Simulation summary

compound	theory	remark	segregation energy from its most stable site in bulk Rh (negative if bound) [eV]
intergranular diffusion of O along the Σ9 (221)[11̄0] symmetric tilt boundary in fcc Rh	RPBE	the same calculation in r2SCAN missed its lab check	-0.96